DFT results

crystal & system & theory & remark & average Cl–Ag ICOHP of added Cl bonded to 4 Ag [eV] & mean ICOBI per Cl–Ag bond, added Cl with 4 Ag neighbours \\
\hline
initially bare Ag(100), after adsorbing 6.0 Cl per nm² & 1.33 nm² cell & r²SCAN+rVV10 & from a provisional projection & -0.75 & 0.13 \\